Calculated properties

formula; space group; functional; bulk modulus [GPa]
CaMgMnN2; P3m1; DFT (r2SCAN); 115
CuPdO₂; I4₁22; r2SCAN+U; 173
Cr4TcMn5H10; P4/m; DFT (r2SCAN); 107
KInSn₄S₁₀; C2/m; r2SCAN+rVV10; 32
Hg₃AsS₄Cl; P6₃mc; r2SCAN+rVV10; 36
K8Ru4Nb3SbO24; Pm-3m; DFT (r2SCAN); 188
Cs2CoBr4; Pnma; r2SCAN+rVV10; 15
Rh₃RuO₈; Immm; DFT (r2SCAN); 268